First-principles data

orthorhombic Sc3MgPtP5 [Cmcm]
functional: r2SCAN+rVV10
formation energy: -1.26 eV/atom

monoclinic Ca2Pt2O5 [P21/m]
functional: r2SCAN meta-GGA
net magnetic moment: 0.00 μB/atom

hexagonal Mn2B5 [P63/mmc]
functional: r2SCAN meta-GGA
bulk modulus: 295 GPa

cubic Ba2NiTaO6 [Fm-3m]
functional: r2SCAN meta-GGA
volume: 13.0 Å³/atom